DFT results

## MAX-phase Ti2CGe, (10-10)-plane biaxial strain: +1%
HSE03 results
density of states N(E) averaged over approximately EF ± 0.2 eV: 0.320 states/eV per atom
strain energy per atom: 3.172 meV per atom
average in-plane stress (tensile positive): 3.784 GPa

## trigonal B4P2AsSb (P3m1)
GGA-PBEsol results
C44: 101.1 GPa
Poisson's ratio (Voigt–Reuss–Hill average): 0.180
empirically predicted hardness HV: 17.25 GPa
longitudinal sound velocity vl (polycrystalline): 7.951 km/s
transverse elastic wave velocity in the polycrystal: 4.969 km/s
elastic Debye temperature θD: 683.6 K

## triclinic Zn2ScSbS3O3 (P1)
GGA-PBEsol results
hole conductivity effective mass (directional harmonic mean): 1.294 m_0
Hill shear modulus: 38.16 GPa
polycrystalline Young's modulus (Hill): 101.3 GPa
maximum zone-centre vibrational frequency of the computational cell: 566.9 cm^-1
Poisson's ratio (Voigt–Reuss–Hill average): 0.327
longitudinal sound velocity vl (polycrystalline): 5.588 km/s

## scheelite-type WBaO4 (I4_1/a), (001)-plane biaxial strain: -3%
HSE results
calculated band gap: 6.4 eV